Calculated properties

According to DFT (LDA), Se3 Zr1 in #63 (at 3 GPa) has a DOS near E_F (about ±0.2 eV) of 0.103 states/eV per atom.

At the GAM level, Fe1 S4 W3 in #2 shows a DOS near E_F (about ±0.4 eV) of 0.422 states/eV per atom, a degree of spin polarisation around E_F of -41.15 % and a largest local spin magnetic moment μ_spin of 3.197 μ_B.

At the DFT-r2SCAN level, Al2 La1 O6 Y1 in #51 (Pmma order with 33% unlike pairs) shows a ΔE vs. Imm2 order of -0.525 meV atom⁻¹.

According to DFT (LDA), PbCd2ZnSe4 in Cm (remark: doubtful: it includes the strain energy of another functional's geometry) has a formation energy of -0.42 eV per atom.

According to MACE-MPA-0 (machine-learned potential), Cd2 Cu3 Ni3 in #47 has a bulk elastic modulus of 126 GPa.

At the DFT-HSE06 level, a sheet of ScTeCl (remark: doubtful) shows an ionisation energy of 5.99 eV.

At the HISS level, Al3 Cu4 in #146 shows a DOS near E_F (about ±0.2 eV) of 0.197 states/eV per atom.

At the DFT (LDA) level, Ga4TeS3 in Pm shows a computed band gap of 0.97 eV.